First-principles data

formula  case  theory  remark  orders of magnitude by which uptake on W(110) is faster than on Si3N4 at 250 °C  orders of magnitude by which uptake on W(110) is faster than on Si3N4 at 400 °C  orders of magnitude by which uptake on W(110) is faster than on Si3N4 at 550 °C
bare W(110) versus amorphous Si3N4 with 4.3 NH2 and 4.3 NH per nm²  initial uptake of MoCl5 after the inhibitor pyrrole (100 Pa; a layer with a one-molecule gap in each cell wherever it stays), precursor at 10 Pa  transition-state theory on r2SCAN+rVV10 (no better than guessing on published processes)  this method missed its lab check on sticking probabilities; first steps on ideal surfaces, not a film's selectivity; one patch of a glass that a learned potential made; the slab has a lower form; this approach missed its lab check on selectivity; uptake on Si3N4 is rough; uptake on W(110) is rough  0.0  0.1  0.5